With DFT-r2SCAN, we obtain for a Ga atom (bonded to 4 O; 3.23 Å from the defect) at interstitial H (charge -1; as H on metal; nearest metals Zn at 1.6 Å, In at 1.9 Å, Zn at 2.9 Å, In at 3.1 Å and Ga at 3.2 Å) in a-InGaZnO4 obtained at a quenching rate of 270 K ps⁻¹ (remark: not checked against measurements; a learned potential made the glass; usually not the lowest form at this charge; without the cell's charged background, about 0.2 eV higher per unit of positive charge; with the core hole its sign may differ) an initial-state Ga 1s core-level shift (CLS) from the mean Ga binding energy in the defect-free film of -0.18 eV and a change in the atom's initial-state Ga 1s binding energy on introducing the defect of 0.00 eV.